Simulation summary

According to r2SCAN+rVV10, Y5SnTe5 in C2/m (remark: metallic, and in good metals electrons carry most of the heat) has a bulk over shear modulus of 1.56, a longitudinal sound speed of 4.09 km/s, a transverse sound speed of 2.41 km/s, a mean sound speed of 2.67 km/s, a Debye temperature of 251 K and a minimum lattice thermal conductivity of 0.50 W/(m K).
At the r2SCAN level, Sr2Mg2Ni15 in R-3m shows a calculated band gap of 0.00 eV.
According to r2SCAN, La2RuAgZn in P21/m has a volume of 24.3 Å³ per atom.
At the r2SCAN level, Er4YAl15 in R-3m (remark: metallic, and in good metals electrons carry most of the heat) shows an electronic thermal conductivity by Wiedemann Franz at 300 K of 40 W/(m K), a bulk over shear modulus of 1.24, a longitudinal sound speed of 5.78 km/s, a transverse sound speed of 3.60 km/s, a mean sound speed of 3.97 km/s, a Debye temperature of 445 K and a minimum lattice thermal conductivity of 1.0 W/(m K).
At the r2SCAN level, Mg2TiRh3 in P4/mmm shows a states at the Fermi level per eV per atom of its element (Ti 3d) of 0.35 and a states at the Fermi level per eV per atom of its element (Rh 4d) of 0.34.
At the r2SCAN level, BiScNpO6 in P-31c shows an electron effective mass of 2.20 electron masses.
At the r2SCAN+rVV10 level, hexagonal antiperovskite Ba3SbN shows a nearest neighbours (Ba–N) of 2.67 Å and a nearest neighbours (Ba–Sb) of 3.77 Å.
At the HSE06 level, Ce2OsRhAs2O2 in P-4m2 shows a sizes of the largest moments within atomic spheres (Ce) of 0.92 μB.
According to r2SCAN+rVV10, Ba3Sb2F in Cmcm has a colour CIELAB (L*) of 61, a colour CIELAB (a*) of -6, a colour CIELAB (b*) of 0.00 and a colour CIELAB (C*) of 6.
At the r2SCAN level, CaAu2Zn10 in Fmmm shows a states at Fermi level with spin-orbit coupling of 0.32 per eV per atom.
At the r2SCAN+rVV10 level, SrCuVTe3 in P21/m shows a volume of 26.7 Å³ per atom.
According to HSE06, RaBiO2Br in Cmcm has a calculated band gap of 4.08 eV.